Pd2AgGa, (110) film, about 8 Å thick, with Cd for the outermost Ag by PBEsol => average nearest-neighbor distance 2.603 Å, separation of the outermost nuclei along the surface normal 6.678 Å, distance from a substituent to the closest unsubstituted atom of the slab 2.844 Å
(001) AuBiTe surface (P213, #198), 10.3 Å thick by HSE12s => valence band maximum below the vacuum level 4.65 eV
chalcopyrite AgAlS2, Te(Al), sublattice concentration 1/10 by HSE06 => calculated highest occupied to lowest unoccupied eigenvalue gap 1.141 eV, total spin magnetic moment of the cell 1 Bohr magnetons, largest local magnetic moment (spin contribution) 0.281 Bohr magnetons
ScRh3B (Pm-3m), neutral Rh interstitial, 35-atom cell, from the pure elements by r2SCAN (remark: doubtful) => formation enthalpy 3.30 eV